Calculated properties

Formula, Space group, Case, Functional, Result
B2PSb, R3m, "neutral F interstitial, 32-atom cell", r2SCAN, largest shift of a host atom 0.874 Å
magnesium boride MgB₇, C2/m, "O-on-B substitution (site 1 of 5), substituted fraction x = 1/56", r2SCAN, net spin moment of the cell 1 μB; largest spin moment on one atom 0.105 μB